single zirconium atom substituted into the molybdenum lattice 1.4 Å beneath the (100) face by RPBE on rescaled rev-vdW-DF2 geometries (remark: the same calculation in rev-vdW-DF2 missed its lab check on pure metals) => formation energy of substitutional Zr on the Mo site (referenced to the elemental solids) 0.04 eV, impurity segregation energy, E(this site) − E(same site type 4.6 Å deep) -0.18 eV
Br_Ti in TiSi2(131) (C54 phase, Si/Ti termination, site depth 2.8 Å), axes a < b < c, Br relaxes off the site by BEEF-vdW on rescaled rev-vdW-DF2 geometries (remark: the same calculation in rev-vdW-DF2 missed its lab check on pure metals; a host atom moved far off its site; metastable, as a structure with a displaced host atom lies over 1 eV lower) => E_f(Br_Ti) vs. HBr(g) − 0.5 H2(g) and solid Ti 5.62 eV
single zinc atom substituted into the copper lattice 3.6 Å beneath the (100) face by rev-vdW-DF2 (remark: this method missed its lab check on pure metals) => formation energy of substitutional Zn on the Cu site (referenced to the elemental solids) -0.24 eV, impurity segregation energy, E(this site) − E(same site type 5.4 Å deep) 0.00 eV
single Zn_Ni substitutional defect in the first atomic layer of ferromagnetic Ni(100) by rev-vdW-DF2 (remark: this method missed its lab check on pure metals) => ΔE for host + Zn(s) → host with Zn replacing one Ni + Ni(s, ferromagnetic) -1.01 eV, impurity segregation energy, E(this site) − E(same site type 5.2 Å deep) -0.56 eV
Hf-substituted ZrSi2(021) (Si-terminated, one Si → Hf, site depth 5.3 Å), axes c < a < b by BEEF-vdW on rescaled rev-vdW-DF2 geometries (remark: the same calculation in rev-vdW-DF2 missed its lab check on pure metals) => formation energy of substitutional Hf on the Si site (referenced to the elemental solids) 2.22 eV
Sn-substituted NiAl(100) (Al-terminated, one Al → Sn, site depth 2.9 Å) by RPBE on rescaled rev-vdW-DF2 geometries (remark: the same calculation in rev-vdW-DF2 missed its lab check on pure metals; the clean slab may be magnetic) => substitution energy referenced to solid α-Sn and solid Al 1.64 eV
single zinc atom substituted into the ruthenium lattice 4.4 Å beneath the (10-11) face by RPBE on rescaled rev-vdW-DF2 geometries (remark: the same calculation in rev-vdW-DF2 missed its lab check on pure metals) => formation energy of substitutional Zn on the Ru site (referenced to the elemental solids) 0.47 eV
tetragonal MoSi2(110) surface (Mo/Si-terminated) containing one Ag-on-Si point defect at a depth of 2.3 Å by BEEF-vdW on rescaled rev-vdW-DF2 geometries (remark: the same calculation in rev-vdW-DF2 missed its lab check on pure metals) => formation energy of substitutional Ag on the Si site (referenced to the elemental solids) 3.30 eV
substitutional Sb at the Ti site 3.8 Å below the Si/Ti-terminated Ti5Si3(0001) surface by RPBE on rescaled rev-vdW-DF2 geometries (remark: the same calculation in rev-vdW-DF2 missed its lab check on pure metals) => substitution energy of Sb for Ti (Sb referenced to gas-phase SbH3 minus 3/2 H2, Ti to solid Ti) 2.17 eV
substitutional Ge at the Ti site 0.4 Å below the Si/Ti-terminated TiSi(210) surface, axes b < c < a by BEEF-vdW on rescaled rev-vdW-DF2 geometries (remark: the same calculation in rev-vdW-DF2 missed its lab check on pure metals) => formation energy of substitutional Ge on the Ti site (referenced to the elemental solids) 2.04 eV, impurity segregation energy, E(this site) − E(same site type 5.1 Å deep) -2.11 eV
In substituting for one N atom 2.4 Å below the N-terminated (10-11) surface of TaN in the ε phase by BEEF-vdW on rescaled rev-vdW-DF2 geometries (remark: the same calculation in rev-vdW-DF2 missed its lab check on pure metals; metastable, as a structure with a displaced host atom lies over 1 eV lower) => defect formation energy of substitutional In at N site, μ_In from InH3(g) − 3/2 H2, μ_N from NH3(g) − 3/2 H2 7.67 eV
Ir-substituted IrSi(011) (Si-terminated, one Si → Ir, site depth 1.5 Å), axes b < a < c by rev-vdW-DF2 (remark: this method missed its lab check on pure metals; a whole plane shifted sideways, so it may depend on the slab's size) => formation energy of substitutional Ir on the Si site (referenced to the elemental solids) 2.68 eV